First-principles data

## Sr2InGa3 (Cm)
DFT-r2SCAN results
compression modulus: 45 GPa

## SrNi$_3$C$_4$O$_{12}$ (R32)
r2SCAN+U results
compression modulus: 123 GPa

## 4Hb-tantalum disulphide
r2SCAN+rVV10 results
compression modulus: 52 GPa

## Ba2OS (Pmn21)
r2SCAN+rVV10 results
compression modulus: 53 GPa

## GaPdEr (Pnma)
DFT-r2SCAN results
compression modulus: 109 GPa

## MnMo$_8$ (I4/mmm)
DFT-r2SCAN results
compression modulus: 239 GPa

## Ti3Fe2Zn (P4/mmm)
DFT-r2SCAN results
compression modulus: 119 GPa

## Fe$_2$AsTe$_3$ (Pm)
DFT-r2SCAN results
compression modulus: 81 GPa